First-principles data

crystal & symmetry & functional & result \\
\hline
La2AuIn & #123 & r²SCAN & nearest neighbours (La–Au) 3.26 Å; nearest neighbours (La–In) 3.44 Å \\
Bi2HgF12 & P-1 & r²SCAN+rVV10 & nearest neighbours (Bi–F) 1.96 Å; nearest neighbours (Hg–F) 2.27 Å \\